## reaction N2H4* → 2 NH2* on Mo(110) precovered with 1.1 PhEt per nm², 1.75 nm² cell, PhEt: ethylbenzene
harmonic transition-state theory on r2SCAN+rVV10//rev-vdW-DF2 results
remark: the same calculation in rev-vdW-DF2 missed its lab check on clean surfaces' barriers; any barrier to entering the layer is left out
log10(sr) at 300 °C, with sr the reactive sticking coefficient without blocking by the layer: 0.0

## reaction Ru(cymene)(chd)* → Ru(cyclo[C(CH(CH3)2)CHCHC(CH2)CHCH])(chd)* + H* on Ru(0001) precovered with 3.8 NH per nm², 1.59 nm² cell, chd: 1,3-cyclohexadiene, cymene: p-cymene
harmonic transition-state theory on optB88-vdW//rev-vdW-DF2 results
remark: the same calculation in rev-vdW-DF2 missed its lab check on clean surfaces' barriers; any barrier to entering the layer is left out; may be too fast, as any rise to the separated fragments isn't counted
log10(sr) at 300 °C, with sr the reactive sticking coefficient without blocking by the layer: -0.1